Simulation summary

Formula  Symmetry  System  Functional  ΔEf [eV atom⁻¹]
PN  Pca2_1, no. 29  no spin  r²SCAN+rVV10  -0.1
Ti4CoIr  Pmn21  -  DFT-r2SCAN  -0.5
Sn3P2O4  P3, no. 143  -  r²SCAN+rVV10  -1.2
AlBe4O4N  R-3m, no. 166  -  DFT-r2SCAN  -2.6
NbSc2O5  C2/m, no. 12  -  DFT-r2SCAN  -3.4
MgSbTe  Cm, no. 8  -  r²SCAN+rVV10  -0.7
GaAg3SiO5  P-1, no. 2  -  DFT-r2SCAN  -1.5
HfAuNaO3  P2_1/c, no. 14  -  DFT-r2SCAN  -2.3
Ga6Sr4O9Cl8  R-3, no. 148  -  r²SCANh  -2.4
InCoCuO4  P-1, no. 2  -  r²SCAN+U  -1.3
LaHfO2(AsO4)  P2/c  -  r²SCAN+rVV10  -3.0
GaHgLi2GeSb  P3m1, no. 156  -  r²SCAN+D4  -0.3